Simulation summary

Within PET-OMat-S (machine-learned potential), Pt7Li (space group Fm-3m) is found to have a K$_{0}$ of 208 GPa.